DFT results

Calculations on Ge (Ia-3) with MS2 yield a mean density of states in a window of roughly ±0.2 eV centred on EF of 0.140 states/eV per atom.

Calculations on B2 NiAl (Pm-3m) (-1.6% biaxial strain in the (110) plane) with DFT (PBE) yield a mean density of states in a window of roughly ±0.2 eV centred on EF of 0.406 states/eV per atom, an average electron speed at the Fermi level of 7.379 10⁵ m/s, a ΔE vs. the undeformed cell of 6.184 meV per atom and a half-trace of the in-plane stress tensor (compression negative) of -5.430 GPa.